[r2SCAN+rVV10] α-cristobalite SiO2(101) slab terminated by 4.9 single Si–OH groups per nm² of surface, etch step (*O)3SiF + HCl(g) + H2O(g) → (*O)2SiClF + *OH + H2O(g) (HCl breaking the Si-O back bond, with H2O as the proton's relay), in-plane cell area of 1.63 nm² (remark: this method missed its lab check on barriers; a higher saddle may lie on the way; a proton is already shared or passed in the adsorbed state): activation barrier (from the adsorbed state) = 1.87 eV